Simulation summary

- TaTiAl10 (space group R-3), -1% biaxial strain in the (11-20) plane: EAM (force field) strain energy 0.919 meV/atom, mean in-plane normal stress in the tension-positive convention -0.908 GPa
- L10 MnGa, +3% uniaxial strain along [110], other dimensions held: PET-OMat-S (machine-learned potential) (remark: not the ground state; doubtful: it relaxed to a cell whose proportions differ from the given one's by over 8%) strain energy 5.398 meV/atom, uniaxial stress σ (positive in tension) 4.156 GPa
- CdZnSnO4 (space group Pmma), -3% uniaxial strain along [001], other dimensions held: PBEsol (remark: doubtful: two programs disagree under PBEsol) strain energy 7.849 meV/atom
- TiNBr (space group R-3m), +1.5% biaxial strain in the (0001) plane: PET-OMat-S+D3(BJ) (machine-learned potential) strain energy 4.455 meV/atom, mean in-plane normal stress in the tension-positive convention 2.884 GPa
- KInS2 (space group Pna21, #33), -1% biaxial strain in the (100) plane: PET-OMAD-S+D3(BJ) (machine-learned potential) strain energy 1.168 meV/atom, mean in-plane normal stress in the tension-positive convention -0.735 GPa
- SrSi2-type barium disilicide, +2.4% biaxial strain in the (001) plane: SG4 strain energy 7.986 meV/atom, mean in-plane normal stress in the tension-positive convention 2.189 GPa
- A15 Ti3Ir (space group Pm-3n, #223), +2.25% uniaxial strain along [110], other dimensions held: MACE-MPA-0 (machine-learned potential) strain energy 4.796 meV/atom, uniaxial stress σ (positive in tension) 4.204 GPa
- Cd2HgZnS4 (space group Pm, #6), -1.5% biaxial strain in the (001) plane: SevenNet-l3i5+D3(BJ) (machine-learned potential) strain energy 2.505 meV/atom, mean in-plane normal stress in the tension-positive convention -1.123 GPa
- AuAsS (space group Pca21), +1.5% biaxial strain in the (001) plane: rev-vdW-DF2 strain energy 3.068 meV/atom, mean in-plane normal stress in the tension-positive convention 1.518 GPa
- KNaTa2O6 (space group Amm2, #38), +3% biaxial strain in the (100) plane, other dimensions held: SevenNet-0 (machine-learned potential) strain energy 19.37 meV/atom, mean in-plane normal stress in the tension-positive convention 7.067 GPa
- Cu4Ag3Sn3 (space group P3m1, #156), -1.5% biaxial strain in the (0001) plane: SevenNet-l3i5 (machine-learned potential) strain energy 2.627 meV/atom, mean in-plane normal stress in the tension-positive convention -1.454 GPa
- Nb3TaVN5 (space group Cm), -2% biaxial strain in the (001) plane: r2SCAN strain energy 19.73 meV/atom, mean in-plane normal stress in the tension-positive convention -15.34 GPa
- cubic cobalt monogermanide, +1.5% biaxial strain in the (111) plane: PBEsol strain energy 5.355 meV/atom, mean in-plane normal stress in the tension-positive convention 4.862 GPa
- Ta3W3Mo2 (space group Immm, #71), -2.4% uniaxial strain along [001]: EAM (force field) strain energy 8.700 meV/atom, uniaxial stress σ (positive in tension) -6.943 GPa
- SnPt2S3Se3 (space group P3m1, #156), -2.4% biaxial strain in the (0001) plane, other dimensions held: PET-OMat-S+D3(BJ) (machine-learned potential) (remark: doubtful: it relaxed to a cell whose proportions differ from the given one's by over 8%) strain energy 15.85 meV/atom, mean in-plane normal stress in the tension-positive convention -5.545 GPa
- Mo2As3 (space group C2/m, #12), +2% uniaxial strain along [001], other dimensions held: CHGNet 0.3.0 (machine-learned potential) strain energy 2.546 meV/atom, uniaxial stress σ (positive in tension) 2.335 GPa
- Mn5Ni (space group Amm2, #38), +1% uniaxial strain along [010]: SevenNet-0 (machine-learned potential) strain energy 0.581 meV/atom, uniaxial stress σ (positive in tension) 1.655 GPa
- CsCl-type cesium bromide, -2.4% biaxial strain in the (110) plane, other dimensions held: vdW-DF2 strain energy 6.263 meV/atom, mean in-plane normal stress in the tension-positive convention -1.046 GPa
- α-mercury sulfide, +1.5% biaxial strain in the (11-20) plane, other dimensions held: HSE06+D3 strain energy 1.054 meV/atom, mean in-plane normal stress in the tension-positive convention 0.514 GPa
- TiAlB4 (space group P6/mmm, #191), -1.5% biaxial strain in the (11-20) plane: CHGNet 0.3.0 (machine-learned potential) strain energy 2.769 meV/atom, mean in-plane normal stress in the tension-positive convention -3.402 GPa
- Pd3CoPtNi5 (space group Pm, #6), +1.5% biaxial strain in the (001) plane: EAM (force field) strain energy 3.701 meV/atom, mean in-plane normal stress in the tension-positive convention 3.026 GPa
- B5PAs3Sb (space group R3m, #160), -0.5% biaxial strain in the (0001) plane: MACE-MPA-0 (machine-learned potential) strain energy 0.672 meV/atom, mean in-plane normal stress in the tension-positive convention -1.470 GPa
- magnesium iron hydride (space group Fm-3m, #225), +4.5% shear strain between [110] and [001]: WC strain energy 2.820 meV/atom, shear component of the stress tensor 2.812 GPa
- Mn2Co21B6 (space group Fm-3m, #225), +1.5% biaxial strain in the (001) plane: PET-OMat-S (machine-learned potential) strain energy 4.859 meV/atom, mean in-plane normal stress in the tension-positive convention 5.123 GPa